When a Mg_Sc center in Sc2Mn3Al [R-3m, #166] (1 in 8) is calculated with DFT (LDA) (remark: doubtful: it includes the strain energy of another functional's geometry), the substitution energy is 0.95 eV.
We ran DFT (PBEsol) on a Sn_In center in BaCu2In [R-3m, #166] (1 in 8) and found that its substitution energy is -0.47 eV.
We ran DFT (r2SCAN) on a Zr_Y center in MgYRh [P31m, #157] (1 in 9) and found that its substitution energy is 0.55 eV.
We ran r2SCAN+SOC on a Ge_As center (next to 4 In) in In3Ga2As2Sb3 [C2, #5] (1 in 6) (remark: doubtful: it includes the strain energy of another functional's geometry) and found that its substitution energy is 1.15 eV.
When a Se_P center (site 2 of 3) in In3Ga4P3As4 [Cm, #8] (1 in 9) is calculated with r2SCAN+D4+SOC (remark: doubtful), the substitution energy is 0.22 eV.
We ran DFT (PBEsol) on Cd substituting for Bi in Sr2Bi2O5 [P21/c] (1 in 8) and found that its substitution energy is 2.16 eV.
When a Bi_Sn center (site 1 of 2) in Ge3Sn2SiN8 [Pm, #6] (1 in 4) is calculated with DFT (PBEsol), the substitution energy is 3.12 eV.
When a Pb_Nb center in C15 NbCo2 (1 in 8) is calculated with WC (remark: doubtful: it includes the strain energy of another functional's geometry), the substitution energy is 1.45 eV.
When an Ag_Cu center in Cu2SnTe3 [Cm, #8] (1 in 10) is calculated with PET-OMAD-S (machine-learned potential), the substitution energy is 0.10 eV.
We ran SevenNet-l3i5 (machine-learned potential) on a H_O center (site 1 of 3) in K2S2O5 [P2_1/m, #11] (1 in 20) and found that its substitution energy is 3.50 eV.
When a Hf_Pd center in merenskyite (PdTe2) (1 in 9) is calculated with DFT (r2SCAN), the substitution energy is -0.64 eV.
We ran DFT (r2SCAN) on a Rh_Ir center in Y2Ir3Zn [R-3m, #166] (1 in 12) and found that its substitution energy is 0.00 eV.
When an Au_Si center in Hf3Si2 [P4/mbm, #127] (1 in 12) is calculated with PET-MAD-S 1.6 (machine-learned potential), the substitution energy is 1.38 eV.
When an Au_Sn center in Sr2SnO4 [P4_2/ncm, #138] (1 in 4) is calculated with SevenNet-l3i5 (machine-learned potential), the substitution energy is 5.45 eV.
When a C_P center in GaB4P4Sb [I-4, #82] (1 in 16) is calculated with hybrid DFT (HSE06) (remark: doubtful: it includes the strain energy of another functional's geometry), the substitution energy is 2.79 eV.
We ran DFT (PBEsol) on a S_O center (3-fold site) in SrTi2Nb2O6 [Cmmm, #65] (1 in 18) and found that its substitution energy is 3.24 eV.
We ran MACE-MPA-0 (machine-learned potential) on a Bi_Te center (site 5 of 6) in HfMo3Se2Te6 [P3m1, #156] (1 in 24) (remark: doubtful: it includes the strain energy of another functional's geometry) and found that its substitution energy is 1.15 eV.
When a Cu_Pd center (site 4 of 4) in YPd9In2 [P4/mmm, #123] (1 in 18) is calculated with PET-OMat-S (machine-learned potential), the substitution energy is 0.31 eV.
When Pb substituting for Bi (site 2 of 2) in a sheet of SnGeBi4Te8 (1 in 8) is calculated with DFT (PBEsol) (remark: doubtful), the substitution energy is 0.25 eV.
When Na substituting for Sr (next to 6 Au and 12 Pd) in Sr2Pd5Au5 [Pmmm] (1 in 4) is calculated with r2SCAN+SOC (remark: doubtful: it includes the strain energy of another functional's geometry), the substitution energy is 2.29 eV.
We ran DFT (r2SCAN) on an Au_Pt center in Cs3PtH5 [P4/mbm, #127] (1 in 4) and found that its substitution energy is 2.25 eV.
We ran DFT (PBEsol) on a Cu_Cd center in Rb2MgCdF6 [Fm-3m, #225] (1 in 4) and found that its substitution energy is 2.42 eV.
We ran hybrid DFT (HSE06) on an In_Ti center in epsilon-Ti2N (1 in 16) and found that its substitution energy is 4.11 eV.
When a Rb_Ba center in BaTi2HfO6 [Pmn2_1, #31] (1 in 4) is calculated with DFT (r2SCAN), the substitution energy is 1.83 eV.